compound	method	remark	result
Cu(111) on a ZrS2(0001) substrate	r2SCAN+rVV10 with HSE06 band edges	this method failed a lab check: a barrier's change between two metals on one substrate	n-type barrier height 0.214 eV; p-type barrier height 1.46 eV
Im-3m Cr(100) on Pnnm In4Se3(010)	r2SCAN+rVV10 with HSE06 band edges	this method failed a lab check: a barrier's change between two metals on one substrate	n-type barrier height 0.453 eV; p-type barrier height 0.170 eV
LaBi(100) on a RuGe(100) substrate	r2SCAN+rVV10 with HSE06 band edges	this method failed a lab check: a barrier's change between two metals on one substrate	n-type barrier height 0.344 eV; p-type barrier height 0.206 eV
Ta3Al2C(110) on a Rb2S5(001) substrate	r2SCAN+rVV10 with HSE06 band edges	this method failed a lab check: a barrier's change between two metals on one substrate	n-type barrier height 1.55 eV; p-type barrier height 1.21 eV
Pt(111) on a RbDyS2(10-14) substrate	r2SCAN+rVV10 with HSE06 band edges	this method failed a lab check: a barrier's change between two metals on one substrate; 4f levels left out	n-type barrier height 1.36 eV; p-type barrier height 1.78 eV
Pm-3m HfIr3(100) on Fm-3m TmN(100)	r2SCAN+rVV10 with HSE06 band edges	this method failed a lab check: a barrier's change between two metals on one substrate; 4f levels left out	n-type barrier height 0.372 eV; p-type barrier height 0.563 eV
ScPd3(100) on a SrTiO3(100) substrate	r2SCAN+rVV10 with HSE06 band edges	this method failed a lab check: a barrier's change between two metals on one substrate	n-type barrier height 0.168 eV; p-type barrier height 3.17 eV
P63/mmc Ti2GaN(0001) on P41212 SiO2(001)	r2SCAN+rVV10 with HSE06 band edges	this method failed a lab check: a barrier's change between two metals on one substrate	n-type barrier height 2.69 eV; p-type barrier height 4.86 eV
Ta(110) on a WS2(0001) substrate	r2SCAN+rVV10 with HSE06 band edges	this method failed a lab check: a barrier's change between two metals on one substrate	n-type barrier height 0.702 eV; p-type barrier height 0.802 eV
TiN(100) on a TiS2(0001) substrate	r2SCAN+rVV10 with HSE06 band edges	this method failed a lab check: a barrier's change between two metals on one substrate	n-type barrier height 0.242 eV; p-type barrier height 0.373 eV
TiC(100) on a MgWO4(010) substrate	r2SCAN+rVV10 with HSE06 band edges	this method failed a lab check: a barrier's change between two metals on one substrate	n-type barrier height 0.764 eV; p-type barrier height 4.05 eV
Fm-3m Al(110) on R-3 In6WO12(11-20), fit 3	r2SCAN+rVV10 with HSE06 band edges	this method failed a lab check: a barrier's change between two metals on one substrate	n-type barrier height 0.000554 eV; p-type barrier height 3.72 eV
FePd(101) on an Ag4SiO4(110) substrate	r2SCAN+rVV10 with HSE06 band edges	this method failed a lab check: a barrier's change between two metals on one substrate	n-type barrier height 0.392 eV; p-type barrier height 1.41 eV
RuAl(100) on a LaOS(110) substrate, lattice match 2	r2SCAN+rVV10 with HSE06 band edges	this method failed a lab check: a barrier's change between two metals on one substrate	n-type barrier height 1.40 eV; p-type barrier height 1.12 eV
Tb contact to ZnS(110)	r2SCAN with HSE06 band edges	this method failed a lab check: a barrier's change between two contacts on one III–V crystal; this method failed a lab check: a barrier's change between two nitrides or other such compounds on Si or Ge; 4f levels left out	n-type barrier height 1.14 eV; p-type barrier height 2.21 eV
WN(10-12) on a RbErS2(0001) substrate	r2SCAN+rVV10 with HSE06 band edges	this method failed a lab check: a barrier's change between two metals on one substrate; 4f levels left out	n-type barrier height 2.88 eV; p-type barrier height 0.286 eV
Tl(0001) on a CdTe(110) substrate, lattice match 3	r2SCAN+rVV10 with HSE06 band edges	this method failed a lab check: a barrier's change between two metals on one substrate	n-type barrier height 0.372 eV; p-type barrier height 0.920 eV
Zn contact to Ga2AsP(001)	r2SCAN with HSE06 band edges	this method failed a lab check: a barrier's change between two contacts on one III–V crystal; this method failed a lab check: a barrier's change between two nitrides or other such compounds on Si or Ge	n-type barrier height 1.32 eV; p-type barrier height 0.491 eV
TiSi2(010) (Cmcm) on an InGaAs2(100) [zincblende (110)] substrate	r2SCAN+rVV10 with HSE06 band edges	this method failed a lab check: a barrier's change between two metals on one substrate	n-type barrier height 0.0524 eV; p-type barrier height 0.507 eV
I4/mmm ZrH2(112) on Pnna GeAsSe(001)	r2SCAN+rVV10 with HSE06 band edges	this method failed a lab check: a barrier's change between two metals on one substrate	n-type barrier height 1.04 eV; p-type barrier height 1.24 eV
MoP(0001) on a PbTi3O7(001) substrate	r2SCAN+rVV10 with HSE06 band edges	this method failed a lab check: a barrier's change between two metals on one substrate	n-type barrier height 0.572 eV; p-type barrier height 2.71 eV
Ni(001) on Sr-ended SrHfO3(101) (orthorhombic perovskite structure)	r2SCAN+rVV10 with HSE06 band edges	-	n-type barrier height 2.58 eV
Pd2Si contact to GaP(001)	r2SCAN with HSE06 band edges	this method failed a lab check: a barrier's change between two contacts on one III–V crystal; this method failed a lab check: a barrier's change between two nitrides or other such compounds on Si or Ge	n-type barrier height 1.32 eV; p-type barrier height 0.911 eV
LaMg(110) on a Cu2SnS3(010) substrate	r2SCAN+rVV10 with HSE06 band edges	this method failed a lab check: a barrier's change between two metals on one substrate	n-type barrier height 0.177 eV; p-type barrier height 0.426 eV